Calculated properties

Formula; Space group; System; Method; Result
LuYO₃; R32; neutral oxygen monovacancy (VO) (site 1 of 2), 30-atom cell, from the pure elements; MACE-MPA-0 (machine-learned potential); energy of formation 6.5 eV
In₂Te₂S; Cm; -; DFT-r2SCAN; electronic density of states near the Fermi level (within about 0.4 eV) 0.069 states/eV per atom